According to HISS + transition-state theory with a kT/h prefactor, an O vacancy near the interface of amorphous SiO2 on amorphous InGaZnO4 (model 2) (6.6 Å into the amorphous InGaZnO4 from interface 1, total charge +2, reaction: H in the O vacancy + H on a nearby anion → the vacancy + H2) (remark: one path at one site in one model; the reactants have a lower arrangement; not checked against measurements) has a log₁₀ of the forward reaction rate (s⁻¹) including zero-point energy at 125 °C of -6.3 and a log₁₀ of the forward reaction rate (s⁻¹) including zero-point energy at 400 °C of 1.8. At the HSE06 + transition-state theory with a kT/h prefactor level, SiO2/Si(001) interface with a nearby oxygen vacancy (1.3 Å into the amorphous SiO2 from interface 1, total charge +1, reaction: Si-H-Si → Si-Si + H on a nearby anion) (remark: one path at one site in one model; not checked against measurements) shows a log₁₀ of the forward reaction rate (s⁻¹) including zero-point energy at 125 °C of -14.8 and a log₁₀ of the forward reaction rate (s⁻¹) including zero-point energy at 400 °C of -3.3. At the RPBE + transition-state theory with a kT/h prefactor level, a Si dangling bond (backed by two Si and one Ge) near the interface of nitrided SiO2 on Si0.75Ge0.25(110) strained to Si (0.6 Å into the Si0.75Ge0.25 from interface 1, total charge 0, reaction: Si• + H2 → Si-H + H) (remark: one path at one site in one model; the released atom ends up bonded, not free; the same calculation in HSE06 missed its lab check) shows a log₁₀ of the forward reaction rate (s⁻¹) including zero-point energy at 125 °C of 2.2, a log₁₀ of the forward reaction rate (s⁻¹) including zero-point energy at 400 °C of 6.8, a log10 of the reverse-reaction rate per second with zero-point vibrational energy correction, 125 °C of 5.9 and a log10 of the reverse-reaction rate per second with zero-point vibrational energy correction, 400 °C of 9.0. According to HSE06 + transition-state theory with a kT/h prefactor, oxygen vacancy near the a-Al2O3/a-In3GaZn2O8 interface (2.2 Å into the amorphous Al2O3 from interface 1, total charge +2, reaction: H in the O vacancy + H on a nearby anion → the vacancy + H2) (remark: one path at one site in one model; the reactants have a lower arrangement; not checked against measurements) has a log₁₀ of the forward reaction rate (s⁻¹) including zero-point energy at 125 °C of 2.4 and a log₁₀ of the forward reaction rate (s⁻¹) including zero-point energy at 400 °C of 6.9. At the r2SCAN + transition-state theory with a kT/h prefactor level, a regular Al-O bond near the interface of Al2O3 on Al0.25Ga0.75N(0001) (1.6 Å into the amorphous Al2O3 from interface 1, the Ga face, (0001), of Al0.25Ga0.75N against Al2O3, total charge 0, reaction: Al-O + H2 → Al-H + H-O) (remark: one path at one site in one model; not checked against measurements) shows a log₁₀ of the forward reaction rate (s⁻¹) including zero-point energy at 125 °C of 8.4 and a log₁₀ of the forward reaction rate (s⁻¹) including zero-point energy at 400 °C of 10.5. According to r2SCAN + transition-state theory with a kT/h prefactor, an O vacancy near an interface of the HfO2/SiO2/Si(001) stack (1.6 Å into the amorphous HfO2 from interface 2, the first interface of SiO2 with HfO2, total charge +1, reaction: H in the O vacancy → the vacancy + H on a nearby anion) (remark: one path at one site in one model; an end point may not be fully relaxed; not checked against measurements) has a log₁₀ of the forward reaction rate (s⁻¹) including zero-point energy at 125 °C of -23.9, a log₁₀ of the forward reaction rate (s⁻¹) including zero-point energy at 400 °C of -8.6, a log10 of the reverse-reaction rate per second with zero-point vibrational energy correction, 125 °C of 6.9 and a log10 of the reverse-reaction rate per second with zero-point vibrational energy correction, 400 °C of 9.6. At the r2SCAN+rVV10 + transition-state theory with a kT/h prefactor level, non-defect Al-O bond near the interface of a-InGa3Zn2O8 covered by a-Al2O3 (0.1 Å into the amorphous InGa3Zn2O8 from interface 1, total charge 0, reaction: among the atoms of Al-O + H2, a step that breaks In-O and H-H and forms In-H, Zn-O and O-H) (remark: one path at one site in one model; a more direct path may be much lower; not checked against measurements) shows a log₁₀ of the forward reaction rate (s⁻¹) including zero-point energy at 125 °C of 2.2 and a log₁₀ of the forward reaction rate (s⁻¹) including zero-point energy at 400 °C of 6.8. At the HSE06 + transition-state theory with a kT/h prefactor level, a near-interface dangling-bond defect on a C atom bonded to three Si atoms, in SiO2 on the polar (0001)/(000-1) surfaces of 4H-SiC (0.8 Å into the 4H-SiC from interface 2, the C face, (000-1), of 4H-SiC against SiO2, total charge 0, reaction: C-H + HCl → C-Cl + H2) (remark: one path at one site in one model; not checked against measurements) shows a log₁₀ of the forward reaction rate (s⁻¹) including zero-point energy at 125 °C of -67.7, a log₁₀ of the forward reaction rate (s⁻¹) including zero-point energy at 400 °C of -34.5, a log10 of the reverse-reaction rate per second with zero-point vibrational energy correction, 125 °C of -38.0 and a log10 of the reverse-reaction rate per second with zero-point vibrational energy correction, 400 °C of -17.0. According to r2SCAN+rVV10 + transition-state theory with a kT/h prefactor, threefold-coordinated Si with back bonds to one Ge, one O and one Si near the interface of HfO2/SiO2 on Si-strained Si0.5Ge0.5(001) (0.7 Å into the Si0.5Ge0.5 from interface 1, the upper (001) face of Si0.5Ge0.5 against SiO2, total charge 0, reaction: Si• + HF → Si-F + H) (remark: one path at one site in one model; the released atom ends up bonded, not free; not checked against measurements) has a log₁₀ of the forward reaction rate (s⁻¹) including zero-point energy at 125 °C of 1.9, a log₁₀ of the forward reaction rate (s⁻¹) including zero-point energy at 400 °C of 6.7, a log10 of the reverse-reaction rate per second with zero-point vibrational energy correction, 125 °C of -8.6 and a log10 of the reverse-reaction rate per second with zero-point vibrational energy correction, 400 °C of 0.4. At the RPBE + transition-state theory with a kT/h prefactor level, oxygen vacancy near the a-Al2O3/a-InGaZn4O7 interface (1.4 Å into the amorphous InGaZn4O7 from interface 2, total charge 0, reaction: the O vacancy + H2 → 2 H on its cations) (remark: one path at one site in one model; the reactants have a lower arrangement; not checked against measurements) shows a log₁₀ of the forward reaction rate (s⁻¹) including zero-point energy at 125 °C of 3.7 and a log₁₀ of the forward reaction rate (s⁻¹) including zero-point energy at 400 °C of 7.7. According to r2SCAN+rVV10 + transition-state theory with a kT/h prefactor, a regular As-As bond near the Al2O3/As-terminated GaAs(001) interface (1.0 Å into the GaAs from interface 1, the upper As-terminated (001) face of GaAs against Al2O3, total charge 0, reaction: As-As + H2O → As-OH + H-As) (remark: one path at one site in one model; an end point may not be fully relaxed; more than one step, with one saddle converged; not checked against measurements) has a log₁₀ of the forward reaction rate (s⁻¹) including zero-point energy at 125 °C of -6.5, a log₁₀ of the forward reaction rate (s⁻¹) including zero-point energy at 400 °C of 1.7, a log10 of the reverse-reaction rate per second with zero-point vibrational energy correction, 125 °C of 8.3 and a log10 of the reverse-reaction rate per second with zero-point vibrational energy correction, 400 °C of 10.4. According to HSE06 + transition-state theory with a kT/h prefactor, an O vacancy near the interface of amorphous HfO2 on amorphous SiO2 (model 2) (1.0 Å into the amorphous HfO2 from interface 1, total charge +1, reaction: H in the O vacancy → the vacancy + H on a nearby anion) (remark: one path at one site in one model; not checked against measurements) has a log₁₀ of the forward reaction rate (s⁻¹) including zero-point energy at 125 °C of -17.9 and a log₁₀ of the forward reaction rate (s⁻¹) including zero-point energy at 400 °C of -5.1.